orthorhombic LaPtIn2 (Cmcm) / r2SCAN meta-GGA / ε_1 at 633 nm: -1.9 / ε″(633 nm): 16